SrPbCu2O2Se2 (P3m1) was studied in optPBE-vdW, where its V/N equals 20.6 A^3/atom. Within GGA-PBEsol, GaAlN2 (R3m) (-1% biaxial strain in the (10-10) plane) is found to have a V/N of 10.8 A^3/atom. Within r²SCAN, Co2Pt2CuAl (P4mm) is found to have a V/N of 13.0 A^3/atom. Within PET-OMat-S (machine-learned potential), MgZn5Te6 (P3m1) is found to have a V/N of 30.4 A^3/atom.